1. Sn(CH₃)₂(OH)-OSn(OH)₂CH₃ cluster (model of a Sn-oxo resist) undergoing Sn-O bond cleavage by HF₂⁻ in aqueous solution, 3 added explicit waters, c(etchant) = 1 mol/L, via initial addition of the new group to the metal: PBE0-D3(BJ)/SMD//B3LYP-D4 (remark: this method missed its lab check; includes the metal's uptake of water; the metal may hold too few waters; forms with a further bridge, which can be much lower, were left out) relative free energy of the product complex (PC) at 25 °C, with the sum of the isolated reactants set to zero -20.8 kJ mol⁻¹
2. OH⁻ attack, with N(CH₃)₄⁺, on the Si-Si bond of Si(OH)F-Si in water, at an edge site of a ten-atom Si cluster capped with H that models a Si(100) surface, associative route in 1 M pre-associated etchant with 3 extra explicit solvent waters: ωB97M-V/SMD//B3LYP-D4 (remark: this method missed its lab check) relative free energy of the product complex (PC) at 25 °C, with the sum of the isolated reactants set to zero -124.3 kJ mol⁻¹
3. the aqueous cleavage of the Si-N bond of Si(OH)3-NHSiH3 (a cluster model of silicon nitride) by F⁻, 4 further explicit waters, etchant at 1 mol/L, associative path: LC-ωPBE-D3(BJ)/SMD//B3LYP-D4 (remark: this method missed its lab check) relative free energy of the product complex (PC) at 25 °C, with the sum of the isolated reactants set to zero -4.2 kJ mol⁻¹
4. aqueous cleavage of the Si-O bond of SiF₃-OSi(CH₃)₃ (a cluster model of a silylated oxide or low-k film) by water, microsolvated by 3 additional waters, in pure water, associative channel: LC-ωPBE-D3(BJ)/SMD//B3LYP-D4 (remark: this method missed its lab check) relative free energy of the product complex (PC) at 25 °C, with the sum of the isolated reactants set to zero 22.5 kJ mol⁻¹
5. the aqueous cleavage of the Si-O bond of SiF-O at a corner of the prism Si6O9, on the edge between its two triangles, whose other corners bear H (a cluster model of SiO2) by H3PO4, 3 further explicit waters, etchant at 1 mol/L, associative path: r2SCAN-D4/SMD//B3LYP-D4 (remark: this method missed its lab check) relative free energy of the product complex (PC) at 25 °C, with the sum of the isolated reactants set to zero 16.1 kJ mol⁻¹
6. Ge–Ge bond scission by HF₂⁻ in water for the germanium model cluster Ge(OH)₂F–GeH₃, 3 added explicit waters, c(etchant) = 1 mol/L, along the associative path: r2SCAN-D4/SMD//B3LYP-D4 (remark: this method missed its lab check) relative free energy of the product complex (PC) at 25 °C, with the sum of the isolated reactants set to zero -10.4 kJ mol⁻¹
7. reaction of the NH₂O⁻ anion with Ge(OH)₃–SiH₃ (model compound for SiGe) that cleaves the Ge–Si linkage in water, 3 added explicit waters, c(etchant) = 1 mol/L, along the associative path: ωB97M-V/SMD//B3LYP-D4 (remark: this method missed its lab check) relative free energy of the product complex (PC) at 25 °C, with the sum of the isolated reactants set to zero -38.6 kJ mol⁻¹
8. Zr–N bond scission in ZrF₃-NHZr(OH)₃ (oxidized Zr nitride surface cluster) by aqueous H₂O₂ with retention of the O–O bond, 3 added explicit waters, c(etchant) = 1 mol/L, via initial addition of the new group to the metal: PBE0-D3(BJ)/SMD//B3LYP-D4 (remark: this method missed its lab check; includes the metal's uptake of water; the metal may hold too few waters; forms with a further bridge, which can be much lower, were left out) relative free energy of the product complex (PC) at 25 °C, with the sum of the isolated reactants set to zero -218.4 kJ mol⁻¹